First-principles data

compound, symmetry, case, functional, result
Cu2InAuSn2, P-4m2, -, HSE06 hybrid DFT, density of states within about 0.2 eV of the Fermi energy 0.312 states/eV per atom
NbCu5, F-43m, -, WC, density of states within about 0.2 eV of the Fermi energy 0.499 states/eV per atom
Ta2Si (ditantalum silicide), P-3m1, "-3% biaxial strain in the (10-10) plane, other dimensions held", HISS, density of states within about 0.2 eV of the Fermi energy 0.237 states/eV per atom; average Fermi velocity 5.435 10⁵ m/s; E(ε) − E(0) 45.85 meV/atom; mean in-plane stress σ_∥ (positive = tensile) -15.20 GPa
MoV2S6, R-3, -, r2SCAN+rVV10, density of states within about 0.2 eV of the Fermi energy 0.561 states/eV per atom; Hill-averaged shear modulus G_H 35.19 GPa; VRH Young's modulus 85.35 GPa; C11 185.8 GPa; C12 24.51 GPa; C13 20.41 GPa
full-Heusler LuPd2Sn, -, -, DFT (PBEsol), density of states within about 0.2 eV of the Fermi energy 0.436 states/eV per atom; average Fermi velocity 5.725 10⁵ m/s; Drude plasma energy ħω_p averaged over directions 4.734 eV; ⟨ρλ⟩ (orientational average) 13.90 10⁻¹⁶ Ω m²
MgAgAl4, C2/m, +2.4% biaxial strain in the (001) plane, LDA (VWN), density of states within about 0.2 eV of the Fermi energy 0.370 states/eV per atom
MgSnZn2Te4, C2/m, -, HSE06 hybrid DFT, density of states within about 0.2 eV of the Fermi energy 0.092 states/eV per atom; Hill-averaged shear modulus G_H 24.24 GPa; VRH Young's modulus 63.13 GPa; polycrystalline Poisson's ratio ν (Hill average) 0.302; longitudinal sound velocity v_l (polycrystalline) 3.708 km/s; shear sound speed (polycrystalline) 1.974 km/s
Ag4SrAs2, R-3m, -, r2SCAN+SOC, density of states within about 0.2 eV of the Fermi energy 0.081 states/eV per atom